Calculated properties

AlMe3 adsorbed on hydroxylated α-Al2O3(0001), with 5.1 terminal OH and 5.1 bridging OH per nm², coverage 0.73 per nm², intact; r2SCAN+rVV10; shortest bond from adsorbate Al to surface O: 1.93 Å; largest change in Al-C bond length on adsorption: 0.039 Å
AlCl3/(2×2)-O/Pt(111) with a quarter monolayer of fcc-site O, coverage 0.94 per nm², intact; rev-vdW-DF2; shortest bond from adsorbate Al to surface O: 1.82 Å
AlHMe2 adsorbed on α-quartz SiO2(0001) with 9.7 geminal silanols per nm², coverage 0.70 per nm², intact; r2SCAN+rVV10; shortest bond from adsorbate Al to surface O: 1.97 Å; largest change in Al-H bond length on adsorption: 0.048 Å; largest change in Al-C bond length on adsorption: 0.020 Å
AlMe2Cl adsorbed on GaN(10-10), with one OH on each top Ga and one H on each top N, coverage 1.01 per nm², intact; r2SCAN+rVV10; shortest bond from adsorbate Al to surface O: 1.86 Å; shortest hydrogen bond (O-H···Cl, from the surface's H to the acceptor): 2.34 Å; largest change in Al-Cl bond length on adsorption: 0.115 Å; largest change in Al-C bond length on adsorption: 0.027 Å
AlMe3 adsorbed on aminated monoclinic HfO2(001), with 3.8 bridging NH2 and 3.8 bridging OH per nm², coverage 0.95 per nm², intact; r2SCAN+rVV10 (remark: the surface is metastable, as it has a lower form); shortest bond from adsorbate Al to surface O: 1.89 Å; largest change in Al-C bond length on adsorption: 0.055 Å; largest change in C-H bond length on adsorption: 0.014 Å